Q: What does ωB97X-D3(BJ) give for the TS of the ligand exchange SiH2Cl2(g) + SiH2I2(g) → SiHCl2I(g) + SiH3I(g) (singlet path)?
A: The imaginary frequency magnitude is 143 cm⁻¹, the Si···Si separation in the additional bonding interaction between the two reactants is 2.91 Å, the Si–Si Mayer bond order (additional bond between the reactants) is 0.20 and the Hirshfeld group charge Q of the atoms originating from the first reactant is 0.07 e.

Q: What does rev-vdW-DF2 give for the band of the symmetric C-H stretch of CH3 bonded to O (2 modes per cell) at the reacting site after the step O-H* + Si(nPr)(OMe)3 → O-Si(nPr)(OMe)2* + MeOH on a-SiO2 with 4.1 surface OH sites per nm² (1.5 nm² cell) (remark: one small patch, and a learned potential made the glass; the product may have lower forms)?
A: The average bond length for the stretching mode is 1.102 Å.

Task: estimate the r2SCAN ΔSCF result for an In atom (neighbours O at 2.03, 2.05, 2.07, 2.19 and 2.52 Å; nearest metal Ga at 3.07 Å; 3.07 Å from the defect) at interstitial H (charge +1; as a hydroxyl; nearest metals Zn at 2.5 Å, In at 2.5 Å, In at 2.6 Å, Ga at 2.7 Å and In at 3.1 Å) in amorphous In-Ga-Zn-O (In:Ga:Zn = 2:1:1) (remark: not checked against measurements; a learned potential made the glass; without the cell's charged background, about 0.2 eV higher per unit of positive charge).
Answer: In 3d chemical shift in binding energy, referenced to the average of all In sites in the defect-free film 0.47 eV

Task: estimate the rev-vdW-DF2 result for the decomposition of adsorbed CH2C(C)N to adsorbed CH2CC and adsorbed N on the silicon-terminated (10-11) face of hexagonal MoSi2 (remark: not checked against measurements).
Answer: ΔE of reaction with adsorbates at infinite separation 0.79 eV

Task: estimate the DFT-r2SCAN result for a pair made of H in an interstitial position and substitutional As in diamond-cubic germanium (in its lowest form at each charge).
Answer: lowest eigenvalue of the elastic dipole tensor in charge state 0 (positive for lattice expansion) 1.8 eV, intermediate eigenvalue of the elastic dipole tensor in charge state 0 (positive for lattice expansion) 1.8 eV and elastic dipole tensor, max. principal value (q = 0, > 0 for expansion) 5.7 eV

Task: estimate the rev-vdW-DF2//r2SCAN+rVV10 result for the reaction O-H* + O-MoO2Cl* → (O)2MoO2* + HCl (later ligand exchange; following O-H* + MoO2Cl2 → O-MoO2Cl* + HCl; the grafted Mo is bonded to one O and one OH of the surface) on amorphous InGaZnO4 with an areal OH density of 6.9 groups/nm² (1.16 nm² cell) (remark: not checked against measurements; one patch of a glass that a learned potential made).
Answer: reaction energy ΔE_r to the isolated products 0.82 eV, reaction energy to the adsorbed products, before desorption 0.41 eV and energy required to desorb the gaseous product 0.41 eV

Task: estimate the PBEsol on HSE06 geometries result for N on the Al site in 2H-aluminium nitride (charge +1, spin 1/2, about Cs symmetry, nucleus: Al with 4 N at 1.86 to 2.09 Å, 3.09 Å from the atom with the most spin, mean of 2 alike).
Answer: ²⁷Al C_Q 10.4 MHz and Voronoi atomic spin population ρ 0.006 electrons

Task: estimate the r2SCAN+rVV10 result for the reaction [C11H19O2]* + Mo(CO)6 → [C11H19O2]Mo(CO)5* + CO at a full inhibitor layer of 2,2,6,6-tetramethyl-3,5-heptanedione (enol) (bound by Hthd + OH* → C11H19O2* + H2O; 1.8 per nm²) on a-Al2O3 slab with 7.2 surface OH per nm² (1.11 nm² cell) (remark: one patch of a glass that a learned potential made; the slab has a lower form).
Answer: d_TS(Mo–O), reacting atoms 2.78 Å and d_TS(Mo–C), reacting atoms 2.80 Å

Q: What does PBEsol ΔSCF on r2SCAN+rVV10 geometries give for an S atom (in C4H9S; bonded to C, and to 3 Co of the surface) of reacted BuSH (split into C4H9S (on Co) and H (on Co)) on bare Co(0001) slab (coverage 1.19 per nm²) (remark: its lab check passed, but had no case like this; other products may be lower)?
A: The E_B(S 2p3/2) (E_F = 0, calibrated to one experimental line) is 162.21 eV.

Q: What does r2SCAN on HSE06 geometries give for a pair made of a vacant N site and P incorporated on the N sublattice in wurtzite gallium mononitride (charge 0, spin 1/2, about Cs symmetry, nucleus: Ga with 4 N at 1.94 to 1.96 Å, 5.57 Å from the atom with the most spin, mean of 2 alike) (remark: the isotropic part lacks core polarization; in a test radical the isotropic part was over 25% off the all-electron value)?
A: The gallium-69 contact hyperfine constant is 42.0 MHz and the ⁶⁹Ga anisotropic hyperfine parameter b (A∥ = a + 2b) is 1.83 MHz.

Q: What does HISS give for an O vacancy with added 2 F near the interface of amorphous SiO2 on amorphous InGaZnO4 (1.3 Å into the amorphous InGaZnO4 from interface 1) (remark: one site in one model; shallow levels aren't counted)?
A: The most stable charge state over the full E_F range of the a-InGaZnO4 bandgap is 0.00 e.

Task: estimate the rev-vdW-DF2 result for HCOO adsorbed on the Ir(111) surface.
Answer: net charge of the adsorbed species by Bader analysis -0.48 e, work function change upon adsorption at one adsorbate per 1.03 nm² -0.47 eV and ω_max of the adsorbate (harmonic) 2976 cm⁻¹

Q: What does ωB97M-V without VV10//ωB97X-D3(BJ) give for gaseous ZrF4(NCMe) (name: (acetonitrile)tetrafluorozirconium) (remark: not checked against measurements)?
A: The α_iso (static, electronic) is 9.76 Å^3.

Task: estimate the r2SCAN+rVV10 result for yttrium-doped wurtzite GaN (33.3% of cation sites) ((0001) film at -2% biaxial strain, one quasi-random Ga32Y16N48 cell, lowest unconstrained path found for polarization reversal in 48 formula units) (remark: not checked against measurements).
Answer: transition-state energy for polarization switching, relative to the initial polar state 54.0 meV per formula unit

Q: What does PBEsol on r2SCAN geometries give for an interstitial Cu in porous organosilicate glass (SiCOH) (methyl:Si ratio 2:3) (charge +1, Fermi level at mid-gap, mean over cells' lowest sites) (remark: not checked against measurements; the glass is a bond-switching model)?
A: The solution energy with bulk copper as the reference state is 2.34 eV and the solution energy referenced to the isolated Cu atom is -1.74 eV.

Q: What does r2SCAN+rVV10 give for the reaction [C4H9S]* + GaMe3 → Me* + [C4H9S]GaMe2 (GaMe3 = trimethylgallium) at a full inhibitor layer of butanethiol (bound by BuSH → C4H9S* + ½ H2; 5.9 per nm²) on Mo(110) (clean surface) (1.54 nm² cell) (remark: not checked against measurements; a higher saddle may lie on the way; from a constrained structure, not a true saddle)?
A: The E_TS relative to the separated reactants is 2.15 eV and the barrier height measured from the adsorbed state is 2.56 eV.

Task: estimate the PBEsol on rescaled r2SCAN geometries (VASP) result for magnesium on a gallium site at an antiphase domain boundary lying on (110) in gallium monophosphide (GaP) (space group F-43m, cubic) (after sliding sideways from the ideal structure, charge -1, relative to its site in the bulk) (remark: not checked against measurements; the reference site may not be converged).
Answer: site energy at 0.9 Å from the fault center with 3 P and 1 Ga neighbors 0.532 eV and E_seg (2.9 Å from the fault midplane, coordinated by 4 P) -0.145 eV

Q: What does r2SCAN+rVV10 give for a 3-atom Ag cluster on TiN(111) terminated by a complete F layer at the positions of the next N layer (lowest form found, unreacted with the surface) (remark: this method missed its lab check; an idealized termination)?
A: The E_b/n relative to isolated adatoms (positive = attractive) is 1.02 eV, the binding energy of one atom to the rest of the adsorbed cluster, relative to an isolated adatom (positive if bound) is 1.35 eV, the per-atom energy with the bulk metal as zero is 1.94 eV and the cohesive energy per atom of the adsorbed cluster, including its bonding to the surface, vs. free atoms (positive = bound) is 1.24 eV.

Q: What does HISS give for H interstitial in 10:1:1 (In:Ga:Zn) amorphous In-Ga-Zn oxide (177-atom sample no. 1, Fermi level at the conduction band minimum, against ½H2) (remark: a learned potential made the glass; the activation energy is too high, to judge by measurements; the highest saddle's energy is only estimated)?
A: The E_f + E_m (lowest formation energy, long-range migration barrier), q = +1 is 0.28 eV.

Task: estimate the PBEsol (partly with r2SCAN force constants) + T-matrix and Boltzmann transport result for Sn incorporated on the Hf sublattice in monoclinic hafnium(IV) oxide (space group P2_1/c, monoclinic) (charge -2, no free-carrier scattering, 1e20 defects/cm³, axes a < b < c) (remark: the same calculation in r2SCAN missed its lab check on dopants that give free carriers; the defect's scattering is probably a little low; the host's anharmonic force constants fit less well than usual).
Answer: a-axis phonon thermal conductivity at 300 K 11.0 W/m-K, b-axis lattice thermal conductivity κ_lat at 300 K 12.6 W/m-K and κ_lat normal to the ab plane at 300 K 9.41 W/m-K

Q: What does PBEsol + Boltzmann transport with a constant mean free path give for Pd2Zn (space group Pnma, orthorhombic) (r2SCAN structure, axes b < a < c) (remark: the same calculation in r2SCAN missed its lab check)?
A: The Hall carrier concentration n_H at 295 K (from the magnitude of the mean R_H) is 3.98 ×10²² cm⁻³ and the carrier Hall mobility normalised to a mean free path of 1 nm at 295 K is 0.921 cm²/Vs.

Task: estimate the DFT-r2SCAN result for an O atom (bonded to 3 Ga; 2.75 Å from the defect) at an O vacancy (charge 0; the missing O was bonded to 1 In and 2 Ga; nearest metals In at 1.4 Å, Ga at 2.0 Å, Ga at 2.5 Å, Zn at 3.5 Å and Ga at 3.5 Å) in amorphous In-Ga-Zn-O (In:Ga:Zn = 2:3:1) (remark: such values missed their lab check; a learned potential made the glass).
Answer: ¹⁷O C_Q 5.28 MHz and EFG asymmetry parameter η 0.36

Task: estimate the PBEsol + Boltzmann transport result for bcc Mo(211) under a thin melt-quenched Al2O3 layer (layer of 51 atoms per nm², mean of 2 samples, 146 Å² surface cell) (remark: the same calculation in r2SCAN missed its lab check; a learned potential made the layer).
Answer: 1 - p (0 for a specular surface) 0.745, surface-scattering contribution to the resistivity–thickness product per surface, thick-film limit, averaged over current directions 8.30 μΩ cm nm, Δρ·d per surface, thick-film limit, I ∥ [1-1-1] 7.35 μΩ cm nm and Δρ·d per surface, thick-film limit, I ∥ [01-1] 9.25 μΩ cm nm

Task: estimate the r2SCAN + Landauer transport result for the Mo-decorated (10-11)[1-210] symmetric tilt grain boundary in hcp Ru (substituting for Ru, 2.53 solute atoms per nm²) (remark: this method missed its lab check on pure metals' clean boundaries; may not be converged).
Answer: ΔRA relative to the clean boundary 0.059 fΩ m², specific resistance 0.343 fΩ m², mean probability of electron backscattering at the interface 35.8 % and area-normalized Landauer conductance 1.043 ×10¹⁵ S/m²

Q: What does rev-vdW-DF2 give for the band of the skeletal bend at Zr bonded to Cl and six O (mixed with the Hf-O stretch of O bonded to Hf and two Zr; bend of OH bonded to Hf and Zr; one mode per cell) at the reacting site after the step O-H* + HfCl4 → O-HfCl3* + HCl on hydroxylated m-ZrO2(-111) with 4.5 bridging OH/nm² (1.3 nm² cell) (remark: such values missed their lab check in r2SCAN+rVV10; the product may have lower forms)?
A: The harmonic wavenumber is 632 cm⁻¹.

Q: What does ωB97M-V//ωB97X-D3(BJ) give for gaseous CrF (name: chromium monofluoride)?
A: The E(cation, optimized) − E(cation, neutral geometry) is -0.10 eV and the change in anion energy upon geometry optimization from the neutral structure is -0.01 eV.

Q: What does HSE06 ΔSCF on r2SCAN geometries give for Ga on Si's site next to N on Si's site in diamond cubic Si (space group Fd-3m) (charge 0, atom: Si with 1 N at 1.87 Å and 3 Si at 2.38 to 2.43 Å, 1.9 Å from the defect) (remark: such values missed their lab check; one k-point can split like atoms by about 0.3 eV; the frozen core may make Si's shifts 10 to 20% too large)?
A: The Si 2p core-level shift relative to the perfect crystal is 1.09 eV.

Q: What does HSE06 on r2SCAN+rVV10 geometries give for a brookite TiO2 supercell of 16 formula units with 1 Ti replaced by Ba and 1 O removed (lowest arrangement found, stress-free) (remark: the same calculation in r2SCAN+rVV10 missed its lab check; the rutile cell is partly reconstructed; the rutile cell can't hold a distortion that may lower it; the brookite cell is partly reconstructed; these methods wrongly put other TiO2 phases below rutile; the brookite cell's phonons weren't tested)?
A: The energy relative to rutile is -64.9 meV per formula unit.

Task: estimate the r2SCAN+rVV10 result for Si(OMe)4 adsorbed on bare Cu(111) (coverage 1.14 per nm², intact).
Answer: net charge of the adsorbed species by Bader partitioning -0.06 e and work function change upon adsorption -1.00 eV

Task: estimate the LAK + Boltzmann transport with a constant relaxation time result for ZrOsSi (space group Pnma, orthorhombic) (r2SCAN structure, axes b < a < c) (remark: the same calculation in r2SCAN missed its lab check on Hall coefficients for a constant mean free path; its Fermi surface is small, so slight doping could change this greatly; it has a gap, or nearly one, in some functional, so may be no metal; a component's sign depends on the scattering that is assumed).
Answer: initial slope dρ_H/dB of the ordinary Hall resistivity for B ∥ a at 295 K (negative if electron-like) 155 ×10⁻¹⁰ m³/C, low-field ordinary Hall constant at 295 K for a field applied along the b direction (positive if hole-like) 269 ×10⁻¹⁰ m³/C, ordinary weak-field Hall coefficient at 295 K with the field along the c axis (negative for electron-like carriers) 6.93 ×10⁻¹⁰ m³/C and ordinary R_H at 295 K (low-field limit, directional average, negative if electron-like) 144 ×10⁻¹⁰ m³/C

Task: estimate the transition-state theory on optB88-vdW//r2SCAN+rVV10 (no better than guessing on published processes) result for the initial uptake of MoOCl4 after the inhibitor (dimethylamino)trimethylsilane (100 Pa; a layer with a one-molecule gap in each cell wherever it stays) on clean (110) surface of tungsten in comparison with amorphous SiO2 bearing 4.1 OH per square nanometer (precursor at 10 Pa) (remark: r2SCAN+rVV10 missed its lab check on sticking probabilities; first steps on ideal surfaces, not a film's selectivity; one patch of a glass that a learned potential made; the slab has a lower form; this approach missed its lab check on selectivity; uptake on W(110) may be too high).
Answer: log10 of the relative uptake rate on W(110) versus SiO2 at 250 °C 6.2

Q: What does r2SCAN on HSE06 geometries give for a pair made of C incorporated on the N sublattice and B incorporated on the Si sublattice in β-trisilicon tetranitride (charge -1, spin 1/2, on the N site with 3 Si at a mean 1.73 Å, about Cs symmetry, nucleus: N with 3 Si at 1.73 to 1.75 Å, 2.95 Å from the atom with the most spin, mean of 2 alike)?
A: The e²Qq/h (¹⁴N) is -2.25 MHz and the Voronoi atomic spin population ρ is 0.012 electrons.